Simulation summary

c-boron monoarsenide, C_{As}-V_{As} pair by HSE06 (remark: C_As–v_As(0) can rearrange into a lower defect; v_As(+1) can rearrange into a lower defect) => E_bind (energy released on pairing) for EF at the VBM 0.92 eV
HfO2 in Pca21, vacancy of Hf next to interstitial H by HSE06 (remark: v_Hf can rearrange into a lower defect) => E_bind (energy released on pairing) for (V_{Hf}–H_{i})⁻ from V_{Hf}²⁻ + H_{i}⁺ 1.89 eV
diamond cubic elemental silicon, Bi_{Si}-Sb_{Si} pair by HSE06 => E_bind (energy released on pairing) for EF at the VBM -0.50 eV, E_bind (energy released on pairing) for EF at midgap -0.50 eV, E_bind (energy released on pairing) for EF at the CBM 0.09 eV, E_bind (energy released on pairing) for neutral defects 0.09 eV
diamond-cubic germanium, P_{Ge}-V_{Ge} pair by HSE06 => E_bind (energy released on pairing) for EF at the VBM 0.64 eV, E_bind (energy released on pairing) for EF at midgap 0.99 eV, E_bind (energy released on pairing) for EF at the CBM 1.28 eV, E_bind (energy released on pairing) for neutral defects 1.39 eV